Simulation summary

| Crystal | Symmetry | Case | Functional | Remark | ZPL energy for hole capture by the 0 charge state [eV] | Relaxation energy for hole capture in charge state 0 [eV] | Average phonon energy for hole capture in charge state 0 [meV] | Lower bound on the electron–phonon coupling strength (Huang–Rhys S) for hole capture at defect charge 0 | Classical activation energy for non-radiative capture of a hole by the defect with charge 0 [eV] | PL band maximum ħω_max for radiative capture of a VBM hole in charge state 0 [eV] |
|---|---|---|---|---|---|---|---|---|---|---|
| Mg3CdTe4 | P-43m | Sc on Cd's site, an ordered alloy | DFT-HSE06 | this method missed its lab check on levels | 2.15 | 0.31 | 25 | 12.7 | 2.68 | 1.83 |